Computed values

Task: estimate the PBEsol on HSE06 geometries result for the (Bi_Si–Siᵢ) defect complex in diamond cubic silicon (net charge 0, electron spin 1/2, roughly Cs local symmetry).
Answer: sum of Bi atomic spin populations 0.30 electrons and sum of Si atomic spin populations 0.70 electrons

Task: estimate the r²SCAN on HSE06 geometries result for Bi_Y in cubic yttria (defect charge -1, S = 1/2, Y position (6 × O, d_avg = 2.28 Å), ~C3 point symmetry) (remark: this charge is never the stable one).
Answer: sum of Bi atomic spin populations 0.45 electrons, sum of O atomic spin populations 0.45 electrons and sum of Y atomic spin populations 0.10 electrons